r2SCAN predicts that the O–vacancy complex in elemental ruthenium (Ru) (P6₃/mmc) (O adjacent to 3 Ru) has a nearest O–Ru separation of 1.98 Å and an O offset from the closest perfect-lattice Ru position (a vacancy) of 0.98 Å.